Calculated properties

r2SCAN meta-GGA gives the (1 1 0) surface plane of Co1 Fe1 Ni4 Pt4 (space group P4mm, No. 99) (7.5 Å film) a density of states within about 0.2 eV of the Fermi level of 0.919 states/eV per atom, a spin polarisation near the Fermi level of -54.70 % and a largest spin moment on one atom of 3.348 μB.

MEAM (force field) gives the (110) surface of Mn3Fe3Ni4 (space group P4/mmm) (5.2 Å film) a surface energy of 1.94 J/m2.